Simulation summary

SOGGA11 gives a Rh-on-Sn substitution in tin disulfide [No. 141] (1 in every 8 substituted) (remark: doubtful) a substitution energy E_sub of 0.66 eV.
HSE predicts that a neutral Mg vacancy in Mg4BaGe3 [No. 123] (32 atoms per supercell) has a density of states within about 0.4 eV of the Fermi energy of 0.195 states/eV per atom.
r²SCAN gives LiBaP [P-6m2] a lattice constant a of 4.417 Å, a c lattice constant of 4.514 Å, a mass density of 3.815 g/cm^3, an avg. NN distance r_NN of 2.835 Å and a closest atom–atom distance of 2.550 Å.
GGA-PBEsol predicts that GaAuTe3(010) [No. 2] (6.4 Å thick) has an ionization potential of 4.46 eV.
GGA-PBEsol predicts that Bi3In3Te2Se4 [No. 1] has a mass density of 7.087 g/cm^3, an avg. NN distance r_NN of 2.981 Å, a lattice constant a of 7.312 Å, a unit cell dimension b of 7.314 Å, a c lattice constant of 8.183 Å and an average distance between Te and its 6 nearest neighbours of 3.184 Å.
r²SCAN predicts that Al5CuCo2Ru2 [No. 123] (remark: doubtful) has a density of states within about 0.2 eV of the Fermi energy of 0.316 states/eV per atom.
PET-MAD-S 1.6 (machine-learned potential) gives HfZrSbAs [P-3m1] an elastic stiffness coefficient c44 of 105.2 GPa, a ν_VRH of 0.270, a v_L (polycrystal) of 4.598 km s⁻¹, a transverse acoustic velocity v_T in polycrystalline form of 2.580 km s⁻¹ and an elastic Debye temperature θ_D of 305.0 K.
rev-vdW-DF2 gives a Mo-on-Ir substitution in A15 IrCr3 (1 in every 8 substituted) a density of states within about 0.4 eV of the Fermi energy of 1.342 states/eV per atom.